## amorphous Ge29Se45.4S25.6
a learned potential results
mass density: 3.357 g/cc
atomic number density ρ0: 31.04 atoms/nm³
⟨r⟩: 2.584

## glassy B–Al–Zn–O (23.9 at.% B, 14.2 at.% Al, 2.4 at.% Zn and 59.5 at.% O)
r2SCAN+rVV10 results
remark: a learned potential made the glass
mass density: 2.599 g/cc
modulus of elasticity in tension: 75.5 GPa
average cation coordination number: 3.72
average nearest-neighbor bond length: 1.614 Å
ΔE_form: -2.70 eV/atom

## glassy AsSbTeSe (atomic ratio As:Sb:Te:Se = 43:20:30:7)
r2SCAN+rVV10 results
remark: a learned potential made the glass
mass density: 5.503 g/cc
modulus of elasticity in tension: 23.9 GPa
⟨CN⟩: 2.67
average nearest-neighbor bond length: 2.664 Å
ΔE_form: 0.0601 eV/atom

## melt-quenched amorphous CoGeB (atomic ratio Co:Ge:B = 79:7:14)
DFT-r2SCAN results
remark: a learned potential made the glass
mass density: 8.531 g/cc
⟨CN⟩: 12.1
average nearest-neighbor bond length: 2.439 Å
ΔE_form: 0.0609 eV/atom

## glassy In–Zn–O (36.7 at.% In, 4.1 at.% Zn and 59.2 at.% O)
r2SCAN+rVV10 results
remark: a learned potential made the glass
mass density: 6.667 g/cc
modulus of elasticity in tension: 93.3 GPa
average cation coordination number: 5.45
average nearest-neighbor bond length: 2.144 Å
ΔE_form: -1.74 eV/atom

## glassy La–Ti–Zr–Si–O (22.2 at.% La, 9.3 at.% Ti, 3.7 at.% Zr, 1.9 at.% Si and 63 at.% O)
r2SCAN+rVV10 results
remark: a learned potential made the glass
mass density: 5.587 g/cc
modulus of elasticity in tension: 87.8 GPa
average cation coordination number: 6.40
average nearest-neighbor bond length: 2.316 Å
ΔE_form: -3.63 eV/atom

## glassy Hf–La–Ba–O (26.9 at.% Hf, 6.3 at.% La, 1.7 at.% Ba and 65 at.% O)
r2SCAN+rVV10 results
remark: a learned potential made the glass
mass density: 8.456 g/cc
modulus of elasticity in tension: 119 GPa
average cation coordination number: 6.44
average nearest-neighbor bond length: 2.223 Å
ΔE_form: -3.73 eV/atom

## melt-quenched amorphous TaHfPt (atomic ratio Ta:Hf:Pt = 52:30:18)
DFT-r2SCAN results
remark: a learned potential made the glass
mass density: 15.94 g/cc
⟨CN⟩: 12.5
average nearest-neighbor bond length: 3.005 Å
ΔE_form: -0.215 eV/atom

## glassy Pb–Bi–Ba–Te–O (21.7 at.% Pb, 8.7 at.% Bi, 4.3 at.% Ba, 8.7 at.% Te and 56.5 at.% O)
r2SCAN+rVV10 results
remark: a learned potential made the glass
mass density: 7.347 g/cc
modulus of elasticity in tension: 29.2 GPa
average cation coordination number: 4.39
average nearest-neighbor bond length: 2.325 Å
ΔE_form: -1.39 eV/atom

## amorphous Ti85Te15 oxide
r2SCAN+rVV10 results
remark: a learned potential made the glass
mass density: 4.202 g/cc
modulus of elasticity in tension: 99.6 GPa
average cation coordination number: 5.39
average nearest-neighbor bond length: 1.939 Å
ΔE_form: -2.95 eV/atom

## glassy B–Al–Si–O (16.4 at.% B, 12.2 at.% Al, 9.5 at.% Si and 61.9 at.% O)
r2SCAN+rVV10 results
remark: a learned potential made the glass
mass density: 2.211 g/cc
modulus of elasticity in tension: 55.8 GPa
average cation coordination number: 3.68
average nearest-neighbor bond length: 1.593 Å
ΔE_form: -2.82 eV/atom

## glassy W5B4N
DFT-r2SCAN results
remark: a learned potential made the glass
mass density: 14.22 g/cc
ΔE_form: 0.0335 eV/atom

## amorphous P15S72Se13
r2SCAN+rVV10 results
remark: a learned potential made the glass
mass density: 2.312 g/cc
modulus of elasticity in tension: 10.5 GPa
⟨CN⟩: 2.15
average nearest-neighbor bond length: 2.128 Å
ΔE_form: 0.00370 eV/atom

## glassy Si–B–O–N (30.5 at.% Si, 9.1 at.% B, 32 at.% O and 28.4 at.% N)
r2SCAN+rVV10 results
remark: a learned potential made the glass
mass density: 2.472 g/cc
modulus of elasticity in tension: 124 GPa
average cation coordination number: 3.76
average nearest-neighbor bond length: 1.642 Å
ΔE_form: -1.87 eV/atom

## glassy GaSb3TeSe5
r2SCAN+rVV10 results
remark: a learned potential made the glass
mass density: 5.197 g/cc
modulus of elasticity in tension: 20.0 GPa
⟨CN⟩: 2.74
average nearest-neighbor bond length: 2.618 Å
ΔE_form: -0.261 eV/atom

## glassy La–Ti–O (22.6 at.% La, 14.5 at.% Ti and 62.9 at.% O)
r2SCAN+rVV10 results
remark: a learned potential made the glass
mass density: 5.553 g/cc
modulus of elasticity in tension: 93.5 GPa
average cation coordination number: 6.48
average nearest-neighbor bond length: 2.316 Å
ΔE_form: -3.64 eV/atom